According to DFT (r2SCAN), an O dangling bond, one Si back-bond, near the interface of SiO2 on Si0.5Ge0.5(001) held at the Si lattice parameter (5.3 Å into the amorphous SiO2 from interface 1, total charge 0, reaction: O-H + H′2 → O-H′ + HH′) (remark: one path at one site in one model; the same calculation in HSE06 missed its lab check) has a saddle-point energy measured from the neutral passivated site and a gas-phase H2 molecule at infinite separation of 2.88 eV.